Simulation summary

ordered InP0.5As0.5 (space group R3m), (11-20) surface plane, 4.2 Å film by DFT-PBEsol => E_vac − E_VBM 5.24 eV
FeSi-type PtAl, (110) surface plane, 3.4 Å film by DFT-r2SCAN => density of states within about 0.2 eV of the Fermi energy 0.568 states/eV per atom
InGaAsSb (space group P3m1), (11-20) surface, 4.4 Å film by SevenNet-l3i5 (machine-learned potential) => surface energy per unit area 0.36 J m-2
2H-lead iodide, 2D sheet, 2 layers by PBE0@PBE => E_vac − E_VBM 7.16 eV
Te (tellurium) (space group Pm-3m), neutral vacancy (Vac_Te), 32-atom cell by DFT-PBEsol => mean radial shift ⟨Δr⟩ of the defect's first neighbours (negative if inward) 0.051 angstrom, maximum atomic displacement in the host lattice 0.051 angstrom
Ag4SeSO8 (space group F222) by DFT (LDA) (remark: doubtful: it includes the strain energy of another functional's geometry) => E_form -0.83 eV atom⁻¹
In4GaP2As3 (space group R3m) by DFT-PBEsol => length of lattice vector a 4.187 angstrom, cell parameter along the c axis 51.41 angstrom, density 5.206 g/cm^3, average distance from each atom to its closest neighbor 2.543 angstrom, shortest interatomic contact 2.453 angstrom
4H-zinc sulfide (space group P6_3mc), neutral sulfur vacancy defect (Vac_S) (site 2 of 2), 32-atom cell, S-rich by MACE-MPA-0 (machine-learned potential) => defect formation enthalpy ΔH_f 3.80 eV
Ga4Al2P5N (space group C2), neutral gallium vacancy defect (Vac_Ga) (next to 4 P), 36-atom cell, from the pure elements by PET-OMAD-S (machine-learned potential) => defect formation enthalpy ΔH_f 3.98 eV
ordered Sn0.5Ge0.5O2 (space group Cmmm), (010) surface plane, 6.6 Å film by DFT-PBE => surface energy per unit area 0.79 J m-2
wurtzite mercury telluride, (10-10) surface plane, 8.0 Å film by PBEsol+D3 => E_vac − E_VBM 5.02 eV [measured: HgTe (F-43m): ionisation energy 5.5 eV (photoelectric threshold)]
zinc blende silicon carbide, (110) surface plane, 7.7 Å film, hydrogen-capped by DFT-r2SCAN => electron affinity (EA) 2.84 eV
Lu6ZnSnC2 (space group P4/mmm), silicon substitutional on carbon (Si_C), 1 in 6 by PET-MAD-S 1.6 (machine-learned potential) => substitution energy 2.64 eV
MgZnHgTe3 (space group Imm2), (100) surface plane, 6.7 Å film by DFT-PBE (remark: doubtful: it includes the strain energy of another functional's geometry) => surface energy per unit area 0.29 J m-2
PbSn2Se3 (space group P-3m1), (11-20) surface plane, 4.2 Å film by PET-MAD-S 1.6 (machine-learned potential) => surface energy per unit area 0.18 J m-2
MnNiCl2Br2 (space group C2/m) by rVV10 => average interlayer spacing 6.043 angstrom
VW4Ge3Si7 (space group Cm), neutral silicon vacancy defect (Va_Si) (site 4 of 7), 30-atom cell, from the pure elements by DFT (LDA) (remark: doubtful: it includes the strain energy of another functional's geometry) => defect formation enthalpy ΔH_f 3.07 eV
NaH2OCl (space group Cmcm) by DFT-r2SCAN => cell volume per atom 13.9 Å³/atom
CoAgCu2 (space group P3m1) by r2SCAN+rVV10 => density of states within about 0.4 eV of the Fermi energy 0.461 states/eV per atom, spin polarisation near the Fermi level -39.46 %, largest local spin magnetic moment μ_spin 2.065 μ_B
KMgAs (space group P4/nmm) by DFT-PBEsol => theoretical E_g 1.20 eV
VZn3 (space group Pm-3m), (111) surface plane, 6.5 Å film by SevenNet-0 (machine-learned potential) => surface energy per unit area 1.17 J m-2
zinc-blende GaBi (space group F-43m) by DFT-r2SCAN => density of states within about 0.4 eV of the Fermi energy 0.071 states/eV per atom
TaSeTe (space group P-6m2), niobium substitutional on tantalum (Nb_Ta) (next to 6 Te), 1 in 8 by PET-MAD-S 1.6 (machine-learned potential) (remark: doubtful: it includes the strain energy of another functional's geometry) => substitution energy -0.41 eV
GaAlN2 (space group C222), Hg substituting for Al, under -1.5% of biaxial strain in the (110) plane ({100} on the underlying cubic axes), 1 in 8 by DFT-PBEsol => length of lattice vector a 4.377 angstrom, lattice parameter b 4.614 angstrom, cell parameter along the c axis 4.356 angstrom, mean dopant–neighbour distance over the 4 closest atoms 2.191 angstrom, per-atom volume change ΔV/V_0 2.230 %